{"formula": "monoclinic ZrO2", "sg": "P21/c", "case": "Ga_Zr–Ga_Zr pair, charge -1, spin 1/2, about C1 symmetry, nucleus: O with 4 Zr at 2.15 to 2.29 Å, 2.85 Å from the atom with the most spin", "xc": "PBEsol on HSE06 geometries", "remark": "this charge is never the stable one", "isotropic hyperfine interaction with the oxygen-17 nucleus [MHz]": -1.83, "¹⁷O dipolar hyperfine coupling T (A∥ = a_iso + 2T) [MHz]": -3.24, "¹⁷O quadrupolar coupling constant CQ [MHz]": 0.63, "Voronoi spin population of the atom [electrons]": 0.018}
{"formula": "hexagonal GaN", "case": "F_N–Zn_Ga pair, in its lowest form at each charge", "xc": "DD-r²SCAN", "remark": "not checked against measurements", "algebraically smallest eigenvalue of Pij, the elastic dipole tensor, in the -1 charge state with EF at the valence-band edge (positive if the crystal expands) [eV]": -0.2, "intermediate principal value of the elastic dipole tensor (positive = expansive) for charge state -1, Fermi level at the VBM [eV]": 9.1, "highest principal component of the elastic dipole tensor, P_max (charge state -1, Fermi level at the valence band maximum, positive for expansion of the host) [eV]": 15.3}
{"formula": "Mo(C5H7O2)3 adsorbed on Al-modified Mo(110) (14.3 Al adatoms per nm²)", "case": "1.75 nm² cell, acac: acetylacetonate", "xc": "rev-vdW-DF2", "remark": "this method missed its lab check on clean surfaces", "adsorption energy (negative values indicate binding) [eV]": -0.68}
{"formula": "diamond-cubic Ge", "sg": "Fd-3m", "case": "Al on Ge's site next to interstitial O, at the measured lattice, charge -1, Cs symmetry, local vibrational mode: the highest of 4, shared by the defect's Al and O", "xc": "r²SCAN", "harmonic ¹⁶O → ¹⁸O isotope shift for the defect O atom [cm^-1]": -43.7}
{"formula": "Si0.5Ge0.5(100)(2×1) with two Cl per dimer (one on each atom)", "case": "etch step (*Si)2GeCl2 + HCl(g) → (*Si)GeCl3 + *SiH (HCl breaking the Ge-Si back bond; once the site has reacted with 1 HCl), at the Ge that starts bonded to Cl at 2.17, Cl at 2.19, Si at 2.41 and Si at 2.43 Å, whose 2.43 Å bond breaks, 1.22 nm² cell", "xc": "transition-state theory on HSE06-D3(BJ)//r²SCAN+rVV10", "remark": "r2SCAN+rVV10 missed its lab check on barriers; includes the strain of a crowded layer; one random arrangement of the alloy", "log10 of the reaction rate per free site in s⁻¹ from the gas phase at 1 Torr and 25 °C": -25.6, "log10 of the reaction rate per free site in s⁻¹ from the gas phase at 1 Torr and 250 °C": -13.5, "log10 of the reaction rate per free site in s⁻¹ from the gas phase at 1 Torr and 600 °C": -6.8, "log₁₀ of the surface reaction rate constant k (s⁻¹) from the adsorbed state at 25 °C": -20.0, "log₁₀ of the surface reaction rate constant k (s⁻¹) from the adsorbed state at 250 °C": -6.7}
{"formula": "monoclinic HfO2", "sg": "P21/c", "case": "C on O's site next to Ta on Hf's site, charge 0, spin 1/2, on the O site with 4 Hf at a mean 2.20 Å, about C1 symmetry, nucleus: Ta with 6 O at 1.96 to 2.26 Å and 1 C at 2.03 Å, part of the defect, 2.03 Å from the atom with the most spin", "xc": "HSE", "remark": "this charge is never the stable one", "Voronoi spin population of the atom [electrons]": -0.009, "s contribution to the site's PAW-sphere spin magnetisation [electrons]": -0.017, "integrated d spin density inside the atomic PAW sphere [electrons]": -0.012, "Nf↑ − Nf↓ in the atom's PAW sphere [electrons]": 0.005}
{"formula": "near-surface N diffusion into the Si-terminated NbSi2(10-12) slab", "case": "the most weakly bound atom of an adsorbed layer of 4.9 N atoms/nm² (5 per cell), with the others left on the surface, from its most stable site on the surface to that up to 2.15 Å deep", "xc": "RPBE on rescaled rev-vdW-DF2 geometries", "remark": "not checked against measurements", "energy barrier for the entire pathway, neglecting zero-point vibrational energy [eV]": 1.09}
{"formula": "cubic ZnS (F-43m) with a 1.56% Ga fraction on the Zn sublattice (4.0×10²⁰ cm⁻³)", "case": "periodic array of neutral dopants, at the undoped r2SCAN lattice, site symmetry -43m", "xc": "r²SCAN", "remark": "not checked against measurements", "average first-shell distance around gallium [Å]": 2.454, "off-centre displacement of gallium [Å]": 0.00, "net magnetic moment per dopant [Bohr magnetons]": 0.93, "mean nearest-neighbour distance at the substitution site in the pristine host [Å]": 2.334}
{"formula": "ferroelectric Pca2_1 Hf0.5Zr0.5O2(001) film sandwiched between N-terminated TiN(111) electrodes under short-circuit conditions", "case": "8 cation planes thick, ordered alloy, rock-salt TiN strained to fit the film, abrupt single-domain model, polarization counted from cubic fluorite, with 1/2 O removed for each outermost cation at its top interface, polarized away from the top interface", "xc": "r²SCAN+rVV10", "remark": "not checked against measurements", "out-of-plane polarization change ΔPz from cubic fluorite to the film-center structure at zero field [μC/cm²]": 72.6, "D at the film center [μC/cm²]": 77.6, "out-of-plane strain at the film center relative to bulk with the same in-plane lattice parameters [%]": -0.9, "mean out-of-plane polar cation–anion displacement δz in the bulk crystal [Å]": 0.29}
{"formula": "interstitial H in amorphous SnO2", "case": "156-atom sample no. 3, Fermi level at the conduction band minimum, against ½H2", "xc": "HSE06 (relaxed in HSE06)", "remark": "a learned potential made the glass; not checked against measurements; includes a lasting rearrangement of the glass", "defect formation energy at the lowest-energy site (q = -1, OH beside two trapped electrons) [eV]": -0.05}
{"formula": "Se-substituted polar orthorhombic ZrO2 (Pca2_1) with Se on 3.12% of the anion sites", "case": "stress-free, Zr32O62Se2 cell", "xc": "HSE", "remark": "not checked against measurements", "cell parameter a [Å]": 5.305, "b-axis lattice constant [Å]": 5.106, "unit-cell parameter c [Å]": 5.110}
{"formula": "gaseous MoMeF5", "case": "name: pentafluoro(methyl)molybdenum", "xc": "binary-encounter-Bethe (BEB) theory on G0W0 levels//ωB97X-D3(BJ)", "remark": "not checked against measurements", "maximum of the total ionization cross section σ_ion(E) for electron collisions [Å²]": 12.9, "peak position of the electron-impact ionization cross section [eV]": 108}
{"formula": "hydrogen-terminated silicon (110) surface (one H per topmost atom) after uptake of 0.8 HCl per square nanometer", "case": "recoil ejection of H from the surface, kick along the outward normal to the H atom, which has 1 H-Si bond to the surface and is outermost, 1.25 nm² cell at 0 K, one trajectory after a recoil of 3.875 eV", "xc": "r²SCAN molecular dynamics", "E⊥(H) at t = 2.08 fs [eV]": 2.79, "E⊥(H) at t = 4.75 fs [eV]": 1.35, "E⊥(H) at t = 8.68 fs [eV]": 0.59, "E⊥(H) at t = 14.18 fs [eV]": 0.30}
{"formula": "surface reaction WF6_ad → WF5_ad + F_ad on Si-terminated WSi2(112) (tetragonal phase) in the presence of 7.2 coadsorbed H per nm²", "case": "1.24 nm² cell", "xc": "harmonic transition-state theory on rev-vdW-DF2", "remark": "this method missed its lab check on clean surfaces' barriers; the layer rearranges into a higher form than its reference, and a lower one may exist; any barrier to entering the layer is left out; only an estimate, as no saddle converged; may be too fast, as any rise to the separated fragments isn't counted", "common logarithm of the reaction probability per surface collision from the gas phase at 300 °C, layer blocking not included": -1.6}
{"formula": "Co", "sg": "Fm-3m", "case": "in tension along [100], other stresses relaxed", "xc": "RPBE", "true stress at 1% elongation [GPa]": 1.64, "true stress at 2.5% elongation [GPa]": 4.10, "true stress at 5% elongation [GPa]": 8.07, "true stress at 7.5% elongation [GPa]": 11.7, "true stress at 10% elongation [GPa]": 15.5, "true stress at 12.5% elongation [GPa]": 19.1}
{"formula": "CH3CH2CH2C* → CH3CH2CHC* + H* on Ir(100)", "xc": "r²SCAN+rVV10//rev-vdW-DF2", "remark": "the same calculation in rev-vdW-DF2 missed its lab check", "intrinsic activation energy of the surface step, from the adsorbed reactant [eV]": 0.62}
{"formula": "α-Al2O3", "sg": "R-3c", "case": "F on O's site next to Mg on Al's site, charge -1, spin 1/2, about C1 symmetry, nucleus: O with 4 Al at 1.86 to 1.99 Å, 1.9 Å from the atom with the most spin", "xc": "HSE", "remark": "this charge is never the stable one", "isotropic hyperfine interaction with the oxygen-17 nucleus [MHz]": -64.6, "¹⁷O dipolar hyperfine coupling T (A∥ = a_iso + 2T) [MHz]": -3.13, "¹⁷O quadrupolar coupling constant CQ [MHz]": 2.42, "asymmetry parameter η": 0.43, "Voronoi spin population of the atom [electrons]": 0.029, "s contribution to the site's PAW-sphere spin magnetisation [electrons]": 0.007}
{"formula": "HfZrO4", "sg": "Pc", "case": "W on Hf's site next to interstitial O, polar orthorhombic phase, Hf and Zr in alternate (001) planes, charge -2, spin 1, about C1 symmetry, nucleus: Hf with 7 O at 2.05 to 2.24 Å, 3.5 Å from the atom with the most spin", "xc": "r²SCAN on HSE06 geometries", "Voronoi spin population of the atom [electrons]": 0.006}
{"formula": "C-type Y2O3", "case": "Fe_Y center, in its lowest form at each charge", "xc": "HSE", "remark": "the supercell may bias an open shell's anisotropy; not checked against measurements", "formation enthalpy change ΔHf of the defect (q = -1, EF = E_VBM) at -1.5% hydrostatic volumetric strain [meV]": -65, "formation enthalpy change ΔHf of the defect (q = -1, EF = E_VBM) at +1.5% hydrostatic volumetric strain [meV]": 57, "change in defect formation energy at -2% biaxial strain in the (001) plane, most favorable orientation, charge state -1, Fermi level at the VBM [meV]": -160, "change in defect formation energy at +2% biaxial strain in the (001) plane, most favorable orientation, charge state -1, Fermi level at the VBM [meV]": -20, "E_form(ε = -1%) − E_form(ε = 0), uniaxial σ ∥ [110], q = -1, EF = EV, lowest-energy orientation [meV]": -40, "E_form(ε = +1%) − E_form(ε = 0), uniaxial σ ∥ [110], q = -1, EF = EV, lowest-energy orientation [meV]": -12}
{"formula": "the reaction Al(CH3)2Cl* → Al(CH3)2* + Cl* on Al/Co-terminated CoAl(110) precovered with 6.6 CH3 per nm²", "case": "0.91 nm² cell", "xc": "harmonic transition-state theory on RPBE//rev-vdW-DF2", "remark": "the layer rearranges into a higher form than its reference, and a lower one may exist; an adsorbed state may be short-lived; the barrier may be too high, as the path starts above the reactants' lowest state; the saddle has no imaginary mode on a rigid slab; the reactant is unbound in this method, so this means little", "log10 of the rate constant of the forward reaction in s⁻¹ at 200 °C": 3.5, "log10 of the rate constant of the forward reaction in s⁻¹ at 300 °C": 5.1, "log10 of the rate constant of the forward reaction in s⁻¹ at 400 °C": 6.2}
{"formula": "ligand redistribution WH(O)Cl3(g) + SiH4(g) → WH2(O)Cl2(g) + SiH3Cl(g)", "xc": "ωB97X-D3(BJ)", "W–Cl interatomic distance for the bond that reacts in the first reactant [Å]": 2.27, "Mayer bond order (MBO) of the reactive W–Cl bond in the first reactant": 1.13, "atomic charge of W in the first reactant from Hirshfeld population analysis [e]": 0.64, "internuclear distance of the reacting Si–H bond in the second reactant [Å]": 1.48, "second-reactant Mayer bond order for the Si–H bond that undergoes reaction": 0.96, "q(Si) (Hirshfeld, second reactant) [e]": 0.29}
{"formula": "clean InN (10-10) facet", "case": "reaction AlCl3(g) → AlCl2* + Cl* (dissociative adsorption; AlCl2 goes to the N atom and Cl to the In atom) at two top atoms that face each other across a trough (bare In and bare N), 1.61 nm² cell", "xc": "HSE06-D3(BJ)//r²SCAN+rVV10", "remark": "r2SCAN+rVV10 missed its lab check on barriers", "energy barrier measured from the adsorbed state [eV]": 0.46, "energy of the transition state above the separated reactants [eV]": -3.61, "reverse activation energy [eV]": 0.54}
{"formula": "ZnGaInO4", "sg": "P2/m", "case": "Li_Zn–Zn_Ga pair, Ga and Zn ordered in rows, charge +1, spin 3/2, about C1 symmetry, nucleus: Zn with 4 O at 1.94 to 1.98 Å, 6.26 Å from the atom with the most spin", "xc": "HSE", "remark": "the isotropic part lacks core polarization", "⁶⁷Zn HFC tensor eigenvalue of least magnitude [MHz]": -6.66, "principal component of A(⁶⁷Zn) with the second-largest absolute value [MHz]": -9.67, "principal component of A(⁶⁷Zn) with the largest absolute value [MHz]": -9.87}
{"formula": "TiN(111), with a full layer of NH in the places of the next N", "case": "surface N atom (bonded to 3 Ti, and to Al of the adsorbate; 0.1 Å above the adsorbate-free surface's top heavy atom) beside intact adsorbed AlCl3, coverage 1.08 per nm²", "xc": "r²SCAN+rVV10", "remark": "an idealized termination; a bond of the surface opens", "minimum bond distance r_min(N–Ti) [Å]": 2.03, "maximum bond distance r_max(N–Ti) [Å]": 2.04, "r(N_surf–Al_ads) [Å]": 1.86}